Calculated properties

According to PBEsol ΔSCF on r²SCAN+rVV10 geometries, a surface Ru atom (bonded to H, 6 Al and 4 Ru, and to C of the adsorbate; 0.1 Å above the adsorbate-free surface's top heavy atom) beside intact adsorbed pyridine on bare RuAl(110) (coverage 1.00 per nm²) (remark: its lab check passed, but had no case like this) has a XPS chemical shift of Ru 3d5/2 from the substrate component of 0.11 eV.